Formula; System; Theory; Remark; ¹⁷O quadrupole coupling constant (C_Q) [MHz]
non-crystalline InGaZnO₄ formed by cooling at 3 kelvin per picosecond; "O atom (bonded to 3 In and 1 Ga; 3.07 Å from the defect) at an O vacancy holding one H (charge +1; as H on metal; the missing O was bonded to 3 In; nearest metals In at 1.9 Å, In at 2.2 Å, In at 2.3 Å, Ga at 2.9 Å and Ga at 3.5 Å)"; HSE06 on r²SCAN geometries; "such values missed their lab check; a learned potential made the glass"; 1.91